According to r2SCAN, NaBaNiGa in No. 63 (remark: the magnetic order is undecided) has a site magnetic moment (max.) of 0.23 Bohr magnetons, a magnetization of 0.02 T, an unsigned degree of spin polarisation at EF of 2 % and a lowest energy among non-FM spin configurations, referenced to FM of 0.0 meV per magnetic atom.
At the r2SCAN level, LaCuZnSb2 in No. 156 shows a V/N of 25.5 A^3/atom.
At the r2SCAN level, Zr3In2Pb3C2 in No. 166 shows a V/N of 21.4 A^3/atom.
At the r²SCAN+rVV10 level, TlBO2 in No. 4 shows a formation energy per atom of -1.93 eV/atom.
According to r2SCAN, MoNiB2 in No. 62 has a total magnetic moment per atom of 0.00 μB/atom.
According to HSE06+D3, BiBr3 in P63/m has a formation energy per atom of -0.71 eV/atom. When BiBr3 (P21/c) is measured, the formation enthalpy is -66 kcal/mol (298 K).
At the r2SCAN level, NbO2F in No. 65 shows a V/N of 16.3 A^3/atom.
According to the Bethe-Salpeter equation (on r²SCAN's bands, from G0W0's gap), KClO3 in No. 62 has a calculated optical gap (first bright exciton, based on the G₀W₀ band gap) of 6.93 eV.
At the r2SCAN level, Sr2AgBiS4 in No. 65 shows a calculated band gap of 1.10 eV.
At the r²SCAN, from the optical spectrum level, SrPdGa3 in Cmcm shows a conduction-electron plasma energy of 4.11 eV.
At the r2SCAN level, ThPtP in No. 187 shows a calculated band gap of 0.00 eV.
According to r2SCAN, ScAl2BC2O2 in No. 164 has a formation energy per atom of -1.67 eV/atom.